lautite (CuAsS), for T = 600 K by r2SCAN → cubic forces at classical thermal displacements percent of harmonic 30, four phonon percent of heat carrying phonons scattering 20, tunnelling percent of conductivity 5